YbPtSi in No. 62; r²SCAN; states at the Fermi level 0.94 per eV per atom
CaMnO2 in Fd-3m; r2SCAN+U shifted to the HSE06 gap; onset of direct absorption at 10 per μm 5.58 eV; direct absorption at 589 nm 0.00 per μm; efficiency of an ideal solar cell 0.5 μm thick by direct absorption 0.0 %
K$_{3}$Ho$_{2}$YO$_{6}$ in No. 12; r²SCAN; electron density of states mass 1.5 m_e; effective density of conduction states at 300 K 4.6e+19 per cm³; distance to the next conduction band 0.75 eV; hole mass 2.2 m_e; hole density of states mass 4.3 m_e; effective density of valence states at 300 K 2.3e+20 per cm³
Cs$_{2}$TlSb in No. 44; r2SCAN with spin–orbit coupling; r2SCAN gap with the coupling 0.12 eV